With r2SCAN, we obtain for tetragonal AlRu<sub>2</sub>Ge (P4/mmm) a nearest neighbours (Ru–Ge) of 2.57 Å and a nearest neighbours (Ru–Al) of 2.61 Å.

Calculations on CoPd2Se4 (Imma) with r2SCAN yield a nearest neighbours (Co–Se) of 2.38 Å and a nearest neighbours (Pd–Se) of 2.44 Å.

Calculations on La2MgRh3Sn4 (P-4m2) with r2SCAN yield a nearest neighbours (Rh–Sn) of 2.60 Å, a nearest neighbours (Mg–Sn) of 2.77 Å and a nearest neighbours (La–Rh) of 3.45 Å.

With r2SCAN, we obtain for tetragonal Zn<sub>4</sub>FeTi<sub>5</sub> (P4/mmm) a nearest neighbours (Ti–Fe) of 2.57 Å and a nearest neighbours (Ti–Zn) of 2.72 Å.

With r2SCAN, we obtain for Nb2Mn3Fe (C2) a nearest neighbours (Mn–Mn) of 2.40 Å, a nearest neighbours (Mn–Fe) of 2.42 Å and a nearest neighbours (Nb–Fe) of 2.76 Å.

Calculations on UPtGe (Imm2) with r2SCAN yield a nearest neighbours (Pt–Ge) of 2.54 Å, a nearest neighbours (U–Ge) of 3.05 Å and a nearest neighbours (U–Pt) of 3.07 Å.

With r2SCAN, we obtain for CsCl-type lithium auride a nearest neighbours (Li–Au) of 2.68 Å.

With r2SCAN, we obtain for orthorhombic Ga<sub>6</sub>InZn<sub>6</sub> (Immm) a nearest neighbours (Ga–Ga) of 2.63 Å, a nearest neighbours (Zn–Zn) of 2.63 Å, a nearest neighbours (Zn–Ga) of 2.71 Å and a nearest neighbours (In–Ga) of 3.06 Å.

Calculations on monoclinic Mo<sub>3</sub>V<sub>4</sub>Nb<sub>2</sub> (C2/m) with r2SCAN yield a nearest neighbours (V–Mo) of 2.65 Å, a nearest neighbours (V–V) of 2.65 Å and a nearest neighbours (Nb–Mo) of 2.68 Å.

With r2SCAN+rVV10, we obtain for monoclinic PaRbOCl<sub>4</sub> (C2/m) a nearest neighbours (Pa–O) of 2.08 Å, a nearest neighbours (Pa–Cl) of 2.60 Å and a nearest neighbours (Rb–Cl) of 3.35 Å.

Calculations on monoclinic ZnTbB<sub>5</sub>O<sub>10</sub> (P2<sub>1</sub>/c) with r2SCAN yield a nearest neighbours (B–O) of 1.34 Å, a nearest neighbours (Zn–O) of 2.03 Å and a nearest neighbours (Tb–O) of 2.26 Å.

Calculations on tetragonal Ni<sub>15</sub>NbGe<sub>4</sub> (P4/mmm) with r2SCAN yield a nearest neighbours (Ni–Ge) of 2.47 Å, a nearest neighbours (Ni–Ni) of 2.50 Å and a nearest neighbours (Nb–Ni) of 2.52 Å.

Calculations on tetragonal ZnPd<sub>9</sub>Mn<sub>2</sub> (P4/mmm) with r2SCAN yield a nearest neighbours (Pd–Pd) of 2.74 Å, a nearest neighbours (Pd–Zn) of 2.74 Å and a nearest neighbours (Mn–Pd) of 2.75 Å.

With r2SCAN+U, we obtain for monoclinic TaFeSr<sub>2</sub>O<sub>6</sub> (P2<sub>1</sub>/c) a nearest neighbours (Ta–O) of 1.98 Å, a nearest neighbours (Fe–O) of 2.02 Å and a nearest neighbours (Sr–O) of 2.56 Å.

Calculations on TiNbCr4 (F-43m) with r2SCAN yield a nearest neighbours (Cr–Cr) of 2.43 Å, a nearest neighbours (Nb–Cr) of 2.85 Å and a nearest neighbours (Ti–Cr) of 2.85 Å.

With r2SCAN, we obtain for Ca3Au2Bi (P-3m1) a nearest neighbours (Ca–Au) of 2.96 Å and a nearest neighbours (Ca–Bi) of 3.23 Å.

With r2SCAN+rVV10, we obtain for hexagonal FeLa<sub>6</sub>Te<sub>2</sub> (P-62m) a nearest neighbours (La–Fe) of 2.95 Å and a nearest neighbours (La–Te) of 3.35 Å.

With r2SCAN+rVV10, we obtain for monoclinic VRaCsSe<sub>4</sub> (P2<sub>1</sub>/m) a nearest neighbours (V–Se) of 2.25 Å, a nearest neighbours (Ra–Se) of 3.35 Å and a nearest neighbours (Cs–Se) of 3.64 Å.

Calculations on VMo3 (Immm) with r2SCAN yield a nearest neighbours (Mo–Mo) of 2.69 Å and a nearest neighbours (V–Mo) of 2.69 Å.

With r2SCAN+U, we obtain for trigonal ScMn<sub>2</sub>Sr<sub>3</sub>O<sub>9</sub> (P-3m1) a nearest neighbours (Mn–O) of 1.85 Å, a nearest neighbours (Sc–O) of 2.05 Å and a nearest neighbours (Sr–O) of 2.72 Å.

Calculations on V6BP2 (P-62m) with r2SCAN yield a nearest neighbours (V–B) of 2.19 Å and a nearest neighbours (V–P) of 2.42 Å.

Calculations on tetragonal CaSr<sub>4</sub>Ba (P4/mmm) with r2SCAN yield a nearest neighbours (Sr–Ca) of 4.05 Å, a nearest neighbours (Sr–Sr) of 4.16 Å and a nearest neighbours (Ba–Sr) of 4.26 Å.

Calculations on rhombohedral InK<sub>6</sub>F<sub>12</sub> (R-3) with r2SCAN yield a nearest neighbours (F–F) of 1.97 Å, a nearest neighbours (In–F) of 2.09 Å and a nearest neighbours (K–F) of 2.59 Å.

With r2SCAN, we obtain for rhombohedral Ga<sub>4</sub>Rh<sub>2</sub>NiCa (R-3m) a nearest neighbours (Ni–Ga) of 2.52 Å, a nearest neighbours (Rh–Ga) of 2.53 Å and a nearest neighbours (Ca–Ga) of 3.07 Å.